Simulation summary

hybrid DFT (HSE06) predicts that RbNaSiS<sub>3</sub> (P-1) has a computed smallest valence-to-conduction band separation at the same k-point of 4.25 eV and a computed band gap with SOC of 4.16 eV.
DFT (r2SCAN) predicts that BaScZn<sub>10</sub> (Pmmm) has a reflectivity for light of wavelength 450 nm of 60 %, a reflectivity for light of wavelength 550 nm of 60 %, a reflectivity for light of wavelength 633 nm of 60 % and a reflectivity for light of wavelength 650 nm of 60 %.
r2SCAN+U+rVV10 predicts that Na<sub>2</sub>CaMnBr<sub>6</sub> (R3) has an energy above hull (E<sub>hull</sub>) of 29 meV atom⁻¹ and a density of 3.61 g/cm³.
DFT (r2SCAN) predicts that Rh<sub>2</sub>AgZn<sub>3</sub> (Cmmm) has an avg. Bader charge (Rh) of -0.55 e, an avg. Bader charge (Ag) of -0.16 e and an avg. Bader charge (Zn) of 0.42 e.
hybrid DFT (HSE06) gives Al<sub>2</sub>SeSCl<sub>2</sub> (Cm) a computed smallest valence-to-conduction band separation at the same k-point of 4.61 eV and a computed band gap with SOC of 4.50 eV.
DFT (r2SCAN) predicts that NaGaTeO<sub>5</sub> (C2/c) has a b-axis electron effective mass of 0.39 mₑ, an electron effective mass along a direction 16° from the reciprocal axis c* of 0.40 mₑ and a m<sub>e</sub>* at 16° from a of 0.43 mₑ.
r2SCAN+rVV10 shifted to the HSE06 gap predicts that C<sub>13</sub>H<sub>21</sub>NO<sub>2</sub>S<sub>2</sub> (P2<sub>1</sub>) has an E<sub>onset</sub> (direct absorption, α = 1/μm) of 5.09 eV, a computed onset–gap separation (E<sub>onset</sub> − E<sub>gap</sub>) of 0.05 eV, an E<sub>onset</sub> (direct absorption, α = 10/μm) of 5.09 eV, a direct-transition absorption coefficient α(589 nm) of 0.00 per μm and a theoretical maximum power conversion efficiency of a 0.5 μm thick solar cell from direct absorption of 0.0 %.
DFT (r2SCAN) gives La<sub>3</sub>Mg (I4/mmm) a number of 5d electrons per lanthanum atom in filled states of 2.5, an occupied La 5d band centre relative to E<sub>F</sub> of -0.83 eV, a number of 4f electrons per lanthanum atom in filled states of 0.1 and an occupied La 4f band centre relative to E<sub>F</sub> of -0.56 eV.
DFT (r2SCAN) gives Hf<sub>5</sub>PdSb<sub>3</sub> (P6<sub>3</sub>/mcm) an interband contribution to ε<sub>2</sub> at 3 eV of 13 and an interband contribution to ε<sub>2</sub> at 5 eV of 12.
DFT (r2SCAN) gives Cu3TaSe2S2 (Cmm2) an effective mass of holes in the a direction of 0.87 mₑ, a m<sub>h</sub>* along b of 0.91 mₑ and a c-axis hole effective mass of 0.97 mₑ.
DFT (r2SCAN) gives Sc<sub>3</sub>MoC<sub>3</sub> (Cmcm) a bare Drude plasma energy of 2.47 eV, a lowest bare plasma energy over all polarisations of 1.99 eV, a lowest-energy plasmon of 18.03 eV, a percentage of solar radiation absorbed by an opaque slab of 54 %, a visible light transmittance of a 10 nm film of 36 % and a width of the hyperbolic region of 0.00 eV.
DFT (r2SCAN) gives CeBN2 (P-1) a magnetic moment per atom of 0.25 Bohr magnetons per atom.